Simulation summary

When LiGaTi₂O₂ in R3m is calculated with a learned potential, which relaxed it where DFT didn't, the MLIP equilibrium volume V_0 is 11.44 Å³ per atom, the ML-potential formation energy at its own relaxed geometry is -1.995 eV per atom and the distance to the convex hull for the structure optimised solely with a machine-learnt potential is 92 meV per atom. We ran a learned potential, which relaxed it where DFT didn't on CaMg₄Sn in Cmcm and found that its MLIP equilibrium volume V_0 is 25.97 Å³ per atom, its ML-potential formation energy at its own relaxed geometry is -0.185 eV per atom and its distance to the convex hull for the structure optimised solely with a machine-learnt potential is 130 meV per atom. We ran a learned potential, which relaxed it where DFT didn't on CaReH8 in Amm2 and found that its MLIP equilibrium volume V_0 is 8.54 Å³ per atom, its ML-potential formation energy at its own relaxed geometry is -0.079 eV per atom and its distance to the convex hull for the structure optimised solely with a machine-learnt potential is 127 meV per atom. We ran a learned potential, which relaxed it where DFT didn't on Na2Sb5 in P4/mbm and found that its MLIP equilibrium volume V_0 is 26.00 Å³ per atom, its ML-potential formation energy at its own relaxed geometry is -0.122 eV per atom and its distance to the convex hull for the structure optimised solely with a machine-learnt potential is 108 meV per atom. We ran a learned potential, which relaxed it where DFT didn't on Ta₃Ir₂Si₃ in Cmcm and found that its MLIP equilibrium volume V_0 is 14.88 Å³ per atom, its ML-potential formation energy at its own relaxed geometry is -0.673 eV per atom and its distance to the convex hull for the structure optimised solely with a machine-learnt potential is 104 meV per atom. When Ni2PdSi in I4/mcm is calculated with a learned potential, which relaxed it where DFT didn't, the MLIP equilibrium volume V_0 is 11.77 Å³ per atom, the ML-potential formation energy at its own relaxed geometry is -0.446 eV per atom and the distance to the convex hull for the structure optimised solely with a machine-learnt potential is 68 meV per atom. We ran a learned potential, which relaxed it where DFT didn't on SrCuBeP₂ in I-4m2 and found that its MLIP equilibrium volume V_0 is 17.08 Å³ per atom, its ML-potential formation energy at its own relaxed geometry is -0.638 eV per atom and its distance to the convex hull for the structure optimised solely with a machine-learnt potential is 104 meV per atom. We ran a learned potential, which relaxed it where DFT didn't on ScNb₄GaSi₂ in Fmm2 and found that its MLIP equilibrium volume V_0 is 16.69 Å³ per atom, its ML-potential formation energy at its own relaxed geometry is -0.606 eV per atom and its distance to the convex hull for the structure optimised solely with a machine-learnt potential is 51 meV per atom. We ran a learned potential, which relaxed it where DFT didn't on Zr₂O₂SeS in P4mm and found that its MLIP equilibrium volume V_0 is 14.04 Å³ per atom, its ML-potential formation energy at its own relaxed geometry is -2.738 eV per atom and its distance to the convex hull for the structure optimised solely with a machine-learnt potential is 10 meV per atom. We ran a learned potential, which relaxed it where DFT didn't on Sc₂ZrP₂H₂ in R-3m and found that its MLIP equilibrium volume V_0 is 14.32 Å³ per atom, its ML-potential formation energy at its own relaxed geometry is -1.184 eV per atom and its distance to the convex hull for the structure optimised solely with a machine-learnt potential is 31 meV per atom. When HfTiPdH₂ in I4mm is calculated with a learned potential, which relaxed it where DFT didn't, the MLIP equilibrium volume V_0 is 11.43 Å³ per atom, the ML-potential formation energy at its own relaxed geometry is -0.517 eV per atom and the distance to the convex hull for the structure optimised solely with a machine-learnt potential is 63 meV per atom. When HgHf₂N₂Se₂ in P-3m1 is calculated with a learned potential, which relaxed it where DFT didn't, the MLIP equilibrium volume V_0 is 18.53 Å³ per atom, the ML-potential formation energy at its own relaxed geometry is -1.229 eV per atom and the distance to the convex hull for the structure optimised solely with a machine-learnt potential is 169 meV per atom.